First-principles data

Q: What does B3PW91 give for LaMnSbO₆ (P312, no. 149) (-1% biaxial strain in the (10-10) plane)?
A: The calculated bandgap is 4.34 eV.

Q: What does r²SCAN0 give for KGdTe2 (R-3m) (+0.8% uniaxial strain along [0001])?
A: The calculated bandgap is 2.50 eV.

Q: What does r²SCAN0 give for Sc₅Ga₃N₈ (R3̄m, no. 166) (on the lattice of Sc5Al3N8)?
A: The calculated bandgap is 2.94 eV.

Q: What does r²SCAN+SOC give for LaYBi₂ (R3̄m, no. 166) (+1% biaxial strain in the (10-10) plane)?
A: The calculated bandgap is 0.00 eV.